First-principles data

CH3C(O)NCH* + O* -> CH3C(O)NC* + OH* on Rh (111) by RPBE//rev-vdW-DF2 => Ea relative to separately adsorbed reactants 1.52 eV
CH3NC(CH3)NC* + O* -> CH2NC(CH3)NC* + OH* on Ru (10-15) by RPBE//rev-vdW-DF2 => Ea relative to separately adsorbed reactants 1.68 eV